Crystal; Symmetry; Method; E_f [eV/atom]
Br12Mn5Sn; C2/m; r²SCAN+U+rVV10; -1.2
Cu15Rh2Sr2; R-3m; r2SCAN; 0.0
Cu2HfIn2Pt2Zr; P-4m2; r2SCAN; -0.6
Bi3GaTe6; Cmc21; r²SCAN+rVV10; -0.2
F12Ta2V; P-1; r²SCAN+U+rVV10; -3.4
Al2Ni3; Fdd2; r2SCAN; -0.5
BaZn2Ga2; P4/nmm; r2SCAN; -0.4
CaGaPd4Sn2; R-3m; r2SCAN; -0.6
Mo6S4Se4Y; P1; r2SCAN; -1.0
Br8InNpTl2; P2/m; r²SCAN+U; -1.3
AuBi2Y; P4/nmm; r²SCAN+rVV10; -0.6
IK5O2; Cmcm; r²SCAN+rVV10; -1.3
Pd2PtSc3; P-3m1; r2SCAN; -1.1
ZrNi6Al; P4/mmm; r2SCAN; -0.4
Hf2Na2Te6U; C2/m; r²SCAN+rVV10; -1.0
Mg3Ni2Ge; Fd-3m; r2SCAN; -0.3